When KLiO in P4/nmm is calculated with DFT-r2SCAN, the mass density is 2.65 g/cc and the cohesive energy (E<sub>coh</sub>) is 3.31 eV per atom.